DFT-r2SCAN gives TaSb3O8 (space group Pc) a ρ of 7.00 g/cm3, a signed distance to the hull of all other phases (positive above) of -1 meV/atom and an E_coh of 5.15 eV atom⁻¹.